Calculated properties

clean Ru(0001) + 1.3 S/nm², recoil ejection of S from the surface, kick along the outward normal to the S atom, which has 3 S-Ru bonds to the surface and is outermost, 0.76 nm² cell at 0 K by r2SCAN molecular dynamics (remark: this method missed its lab check on differences between elements' cohesive energies; from the kinematics of one elastic head-on hit from behind, so not a sputtering threshold) → He ion energy required to give the threshold recoil in a head-on elastic collision 15.9 eV, Ne ion energy required to give the threshold recoil in a head-on elastic collision 6.62 eV, Ar ion energy required to give the threshold recoil in a head-on elastic collision 6.36 eV, Kr ion energy required to give the threshold recoil in a head-on elastic collision 7.85 eV, Xe ion energy required to give the threshold recoil in a head-on elastic collision 9.96 eV, minimum electron kinetic energy needed to reach the recoil threshold 84.8 keV